First-principles data

Crystal	Case	Theory	Remark	Binding energy (positive if bound) relative to interstitial F 5.8 Å into the amorphous HfO2, Fermi level at the VBM of amorphous La2O3 [eV]	E_B, positive when bound, relative to interstitial F 5.8 Å deep in amorphous HfO2, E_F at the centre of the amorphous La2O3 gap [eV]
V_O–F complex near the a-La2O3/a-HfO2 interface	distance from interface 1 into the amorphous HfO2: 0.5 Å	HSE	one site in one model; a lower structure may be missing; not checked against measurements	2.08	2.08